compound, space group, functional, result
orthorhombic Nb2H, C222, r2SCAN, mass density 7.923 g/cm³; nearest-neighbor distance averaged over all atoms 1.943 angstrom; a-axis lattice constant 3.396 angstrom; b-axis lattice constant 4.821 angstrom; c-axis length 4.784 angstrom; average of the 2 shortest interatomic distances from the Nb site 1.943 angstrom
orthorhombic ordered InP0.75Sb0.25, Pmm2, r2SCAN, mass density 5.019 g/cm³; nearest-neighbor distance averaged over all atoms 2.594 angstrom; a-axis lattice constant 4.292 angstrom; b-axis lattice constant 8.594 angstrom; c-axis length 6.045 angstrom; average of the 4 shortest interatomic distances from the P site 2.579 angstrom
tetragonal PdCa2N2, I4/mmm, r2SCAN, mass density 4.507 g/cm³; nearest-neighbor distance averaged over all atoms 2.131 angstrom; a-axis lattice constant 3.534 angstrom; c-axis length 12.66 angstrom; average of the 2 shortest interatomic distances from the Pd site 1.929 angstrom
Au6BSn2, Fm-3m, r2SCAN, mass density 14.34 g/cm³; nearest-neighbor distance averaged over all atoms 2.434 angstrom; a-axis lattice constant 8.717 angstrom; mean radius of the first coordination shell around the gold site 2.249 angstrom
YLaAl2O6, R-3, r2SCAN, mass density 4.568 g/cm³; nearest-neighbor distance averaged over all atoms 1.967 angstrom; a-axis lattice constant 5.252 angstrom; c-axis length 17.25 angstrom; average of the 6 shortest interatomic distances from the La site 2.438 angstrom
tetragonal CGe2Pb4Si, I-42m, r2SCAN, mass density 7.592 g/cm³; nearest-neighbor distance averaged over all atoms 2.491 angstrom; a-axis lattice constant 6.063 angstrom; c-axis length 12.07 angstrom; mean Si NN distance 2.746 angstrom; mean Pb NN distance 2.352 angstrom
tetragonal Na2BF5, I41/amd, r2SCAN, mass density 2.378 g/cm³; nearest-neighbor distance averaged over all atoms 1.685 angstrom; a-axis lattice constant 5.742 angstrom; c-axis length 12.86 angstrom; average distance from Na to its 6 nearest neighbors 2.305 angstrom
cubic Tl8PdNi3, Pm-3m, r2SCAN, mass density 11.82 g/cm³; nearest-neighbor distance averaged over all atoms 2.786 angstrom; a-axis lattice constant 6.458 angstrom; average of the 10 shortest interatomic distances from the Tl site 3.056 angstrom
TiPtCu, P4/nmm, r2SCAN, mass density 11.66 g/cm³; nearest-neighbor distance averaged over all atoms 2.584 angstrom; a-axis lattice constant 3.280 angstrom; c-axis length 8.111 angstrom; average of the 14 shortest interatomic distances from the Cu site 2.829 angstrom
monoclinic NbHfSi4C6, Cm, r2SCAN, mass density 5.349 g/cm³; nearest-neighbor distance averaged over all atoms 1.927 angstrom; a-axis lattice constant 5.550 angstrom; b-axis lattice constant 9.796 angstrom; c-axis length 5.543 angstrom; β (conventional cell) 110.1 deg
trigonal Mo5Ta4, P-3m1, r2SCAN, mass density 13.44 g/cm³; nearest-neighbor distance averaged over all atoms 2.730 angstrom; a-axis lattice constant 4.521 angstrom; c-axis length 8.401 angstrom; mean radius of the first coordination shell around the molybdenum site 2.871 angstrom
monoclinic BiLaO2S, P21/m, HSE06, mass density 6.770 g/cm³; nearest-neighbor distance averaged over all atoms 2.410 angstrom; a-axis lattice constant 6.616 angstrom; b-axis lattice constant 4.077 angstrom; c-axis length 7.765 angstrom; β (conventional cell) 105.2 deg
La2YHf, Pmmm, r2SCAN, mass density 7.213 g/cm³; nearest-neighbor distance averaged over all atoms 3.416 angstrom; a-axis lattice constant 3.590 angstrom; b-axis lattice constant 4.791 angstrom; c-axis length 7.297 angstrom; average of the 12 shortest interatomic distances from the Hf site 3.489 angstrom
hexagonal Cu2Li2SeTe, P-6m2, HSE06, mass density 5.143 g/cm³; nearest-neighbor distance averaged over all atoms 2.633 angstrom; a-axis lattice constant 4.244 angstrom; c-axis length 7.193 angstrom; average of the 12 shortest interatomic distances from the Li site 3.040 angstrom
tetragonal CuNiMn, I4mm, r2SCAN, mass density 8.167 g/cm³; nearest-neighbor distance averaged over all atoms 2.484 angstrom; a-axis lattice constant 2.950 angstrom; c-axis length 8.279 angstrom; average of the 10 shortest interatomic distances from the Mn site 2.556 angstrom
orthorhombic BiY3O4Se2, Amm2, HSE06, mass density 6.543 g/cm³; nearest-neighbor distance averaged over all atoms 2.425 angstrom; a-axis lattice constant 5.407 angstrom; b-axis lattice constant 5.411 angstrom; c-axis length 12.10 angstrom; average distance from Bi to its 4 nearest neighbors 2.241 angstrom
tetragonal Pd2ZrLa, P4/mmm, r2SCAN, mass density 8.533 g/cm³; nearest-neighbor distance averaged over all atoms 2.939 angstrom; a-axis lattice constant 3.402 angstrom; c-axis length 7.446 angstrom; average of the 8 shortest interatomic distances from the Zr site 2.820 angstrom
orthorhombic Al3CuRu2, Cmmm, r2SCAN, mass density 7.315 g/cm³; nearest-neighbor distance averaged over all atoms 2.537 angstrom; a-axis lattice constant 4.128 angstrom; b-axis lattice constant 12.51 angstrom; c-axis length 3.047 angstrom; average of the 14 shortest interatomic distances from the Cu site 2.745 angstrom
Na3Ag3As2, R-3m, HSE06, mass density 4.729 g/cm³; nearest-neighbor distance averaged over all atoms 2.780 angstrom; a-axis lattice constant 5.684 angstrom; c-axis length 20.42 angstrom; average distance from As to its 3 nearest neighbors 2.560 angstrom
Mg2Hg2S3Se, R3m, HSE06, mass density 5.163 g/cm³; nearest-neighbor distance averaged over all atoms 2.509 angstrom; a-axis lattice constant 4.150 angstrom; c-axis length 40.44 angstrom; average of the 4 shortest interatomic distances from the Hg site 2.583 angstrom
monoclinic Y6C3Se2S, C2/m, r2SCAN, mass density 5.300 g/cm³; nearest-neighbor distance averaged over all atoms 2.620 angstrom; a-axis lattice constant 6.504 angstrom; b-axis lattice constant 11.26 angstrom; c-axis length 6.847 angstrom; β (conventional cell) 108.4 deg
cubic InCo2Ta, Fm-3m, r2SCAN, mass density 11.97 g/cm³; nearest-neighbor distance averaged over all atoms 2.651 angstrom; a-axis lattice constant 6.123 angstrom; average of the 8 shortest interatomic distances from the Co site 2.651 angstrom
trigonal Ru3Ta2C2N3, P3m1, r2SCAN, mass density 11.19 g/cm³; nearest-neighbor distance averaged over all atoms 2.050 angstrom; a-axis lattice constant 2.958 angstrom; c-axis length 14.31 angstrom; average of the 6 shortest interatomic distances from the Ru site 2.253 angstrom
tetragonal Cu6ScY, P4/mmm, r2SCAN, mass density 7.150 g/cm³; nearest-neighbor distance averaged over all atoms 2.650 angstrom; mean radius of the first coordination shell around the copper site 2.852 angstrom